First-principles data

According to transition-state theory on optB88-vdW//r2SCAN+rVV10, the reaction Si-H* + HfCp(NMe2)3 → Si-Hf(C5H5)(NMe2)2* + HNMe2 (HfCp(NMe2)3 = (cyclopentadienyl)tris(dimethylamido)hafnium) on (NH2 + H)/Si(100)-(2×1) (1 NH2 and 1 H per dimer, all NH2 on the same side of the row) (cell footprint 1.18 nm², gas pressure set to 10 Pa) (remark: r2SCAN+rVV10 missed its lab check on sticking probabilities; a lower path may exist; with estimated vibrations) has a log10 of the surface reaction rate constant relative to the adsorbed state, k in s⁻¹, T = 250 °C of 2.5.

According to rev-vdW-DF2//r2SCAN+rVV10, bis(acetylacetonato)dioxomolybdenum adsorbed on a full inhibitor layer of (dimethylamino)trimethylsilane (bound by SiMe3(NMe2) + H* → SiC3H9* + C2H7N; 2.7 per nm²), less one molecule per cell, on a-Al2O3 (7.2 OH/nm²) (1.11 nm² surface unit cell) (remark: not checked against measurements; crowded by its periodic images; one patch of a glass that a learned potential made; the slab has a lower form) has a non-dissociative adsorption energy (negative if bound) of -1.32 eV.

According to transition-state theory on optB88-vdW//r2SCAN+rVV10, the reaction O-H* + MoO2Cl2 → O-MoO2Cl* + HCl at a full inhibitor layer of pyridine (bound by pyridine → C5H4N* + H*; 2.0 per nm²) on a-MoO3 surface (4.1 OH nm⁻²) representing the native oxide of molybdenum (cell footprint 1.46 nm², gas pressure set to 10 Pa) (remark: not checked against measurements; a structure isn't fully relaxed; from a constrained structure, not a true saddle; its electronic state is in doubt; one patch of a glass that a learned potential made; with estimated vibrations) has an Arrhenius Ea of the reaction from the adsorbed state at 400 °C of 0.74 eV and a log10 of the surface reaction rate constant relative to the adsorbed state, k in s⁻¹, T = 400 °C of 7.2.

According to transition-state theory on HSE06-D3(BJ)//r2SCAN+rVV10, the reaction Ru(PhEt)(Et-chd) → C16H21Ru* + H* (by C-H scission; Ru(PhEt)(Et-chd) = (1-ethyl-1,4-cyclohexadiene)(ethylbenzene)ruthenium) on a-WO3 surface (4.1 OH nm⁻²) representing the native oxide of tungsten (cell footprint 1.46 nm², gas pressure set to 10 Pa) (remark: r2SCAN+rVV10 missed its lab check on sticking probabilities; a lower path may exist; an electron probably moves on adsorption; crowded by its periodic images; its electronic state is in doubt; one patch of a glass that a learned potential made; the adsorbed molecule is an ion; the path runs on past a lower product; the path was followed in a higher electronic state; the product can fall back, so it assumes a further step that takes 1 s; with estimated vibrations) has a log10 of the net turnover frequency in s⁻¹ at 150 °C, neglecting competing reactions of -15.2, a log10 of the net turnover frequency in s⁻¹ at 250 °C, neglecting competing reactions of -15.1, a log10 of the net turnover frequency in s⁻¹ at 350 °C, neglecting competing reactions of -15.0 and a log10 of the net turnover frequency in s⁻¹ at 450 °C, neglecting competing reactions of -15.0.

According to transition-state theory on optB88-vdW//r2SCAN+rVV10, the reaction C8H20NSi* → CH2* + C7H18NSi* at a full inhibitor layer of (tert-butyl)(dimethylamino)dimethylsilane (bound by SiMe2(tBu)(NMe2) → SiC8H20N* + ½ H2; 2.0 per nm²) on bare W(110) (1.48 nm² cell) (remark: r2SCAN+rVV10 missed its lab check on layers' densities and losses; the products may lie far above their lowest places; with estimated vibrations) has a base-10 logarithm of the reverse rate coefficient in s⁻¹ at 250 °C of 8.7.

At the r2SCAN+rVV10 level, the reaction Ru(tmm)(CO)3 → Ru(CO)3* + tmm* (Ru(tmm)(CO)3 = tricarbonyl(trimethylenemethane)ruthenium) on clean NiAl(110) surface (0.92 nm² surface unit cell) (remark: the saddle covers only part of the step; the saddle may be that of another motion) shows a Ru-C interatomic distance at the TS geometry (min. of 4 bonds broken in the reaction) of 3.89 angstrom, a longest ruthenium–carbon distance in the transition state among the 4 such bonds broken in the reaction of 5.46 angstrom and a lower limit of the transition-state imaginary frequency of 72 cm^-1.

At the transition-state theory on optB88-vdW//r2SCAN+rVV10 level, the reaction Hf(MeCp)2Me(OMe) → C14H19HfO* + H* (by C-H scission; Hf(MeCp)2Me(OMe) = methoxo(methyl)bis(methylcyclopentadienyl)hafnium) on bare C54-TiSi2(001) (1.57 nm² cell, gas at 10 Pa) (remark: r2SCAN+rVV10 missed its lab check on sticking probabilities; a lower, reacted state exists; assumes that the H is carried off; the saddle may be that of another motion; the slab has a lower form; with estimated vibrations) shows a log10 of the net turnover frequency in s⁻¹ at 150 °C, neglecting competing reactions of 4.1, a log10 of the net turnover frequency in s⁻¹ at 250 °C, neglecting competing reactions of 4.1, a log10 of the net turnover frequency in s⁻¹ at 350 °C, neglecting competing reactions of 4.0 and a log10 of the net turnover frequency in s⁻¹ at 450 °C, neglecting competing reactions of 4.0.

According to r2SCAN+rVV10, Mo(CO)6 adsorbed on a full inhibitor layer of benzaldehyde (bound by benzaldehyde → benzaldehyde*; 2.2 per nm²) on clean TiN(100) surface (1.78 nm² surface unit cell) (remark: not checked against measurements; its electronic state is in doubt) has a non-dissociative adsorption energy (negative if bound) of -0.77 eV.

According to rev-vdW-DF2//r2SCAN+rVV10, the reaction MoO2Cl2 → MoO2Cl* + Cl* at a full inhibitor layer of pyridine (bound by pyridine → C5H4N* + ½ H2; 5.2 per nm²) on clean c-TaN(100), distorted (1.54 nm² surface unit cell) (remark: not checked against measurements; the adsorbed precursor is ionized, so this holds only at about one per cell; the ideal slab's distortion is peculiar to this cell; the reference layer relaxed to a lower form) has an activation energy from the adsorbed state of 2.97 eV.

According to transition-state theory on r2SCAN+rVV10, HfCl4 adsorbed on a full inhibitor layer of trimethoxy(propyl)silane (bound by Si(nPr)(OMe)3 → SiC6H15O3* + ½ H2; 1.8 per nm²) on pristine Pt(111) (cell footprint 1.67 nm², gas pressure set to 10 Pa) (remark: not checked against measurements; with estimated vibrations) has a log10 of the equilibrium fractional coverage by the intact molecule at 250 °C, ignoring reactions of -0.5.

According to transition-state theory on optB88-vdW//r2SCAN+rVV10, the reaction Hf(NMe2)4 → HfC8H24N4(H)* (in which the surface's O-H bond parts, with what it took from the surface in brackets; Hf(NMe2)4 = tetrakis(dimethylamido)hafnium) at a full inhibitor layer of imidazole (bound by imidazole + OH* → C3H3N2* + H2O; 3.3 per nm²) on a-HfO2 (6.7 OH/nm²) (cell footprint 1.19 nm², gas pressure set to 10 Pa) (remark: not checked against measurements; from a constrained structure, not a true saddle; one patch of a glass that a learned potential made; the product can fall back, so it assumes a further step that takes 1 s; the true top may be higher; with estimated vibrations) has a log10 of the net turnover frequency in s⁻¹ at 150 °C, neglecting competing reactions of 2.2, a log10 of the net turnover frequency in s⁻¹ at 250 °C, neglecting competing reactions of -1.1 and a log10 of the net turnover frequency in s⁻¹ at 350 °C, neglecting competing reactions of -4.3.

At the r2SCAN+rVV10 level, the reaction MoOCl3* + H2 → MoHOCl2* + HCl on a-TiO2 (4.1 OH/nm²) bearing O-MoOCl3* from O-H* + MoOCl4 → O-MoOCl3* + HCl (1.46 nm² surface unit cell) (remark: not checked against measurements; an unconfirmed saddle; one patch of a glass that a learned potential made) shows an activation energy from the adsorbed state of 0.75 eV and a transition-state energy referenced to the reactants at infinite separation of 0.68 eV.